DFT (r2SCAN) gives the calcium interstitial in Sc<sub>5</sub>S<sub>7</sub> (space group No. 12) (remark: with the framework broken) a binding energy of an extra calcium atom to the host lattice of -0.96 eV.